XeF2 on the (101) face of fluorinated anatase TiO2 with 5.2 terminal F and 5.2 bridging F per nm², molecularly adsorbed at 0.86 per nm² by r²SCAN+rVV10 (remark: not checked against measurements) => adsorption energy (negative if bound) -0.36 eV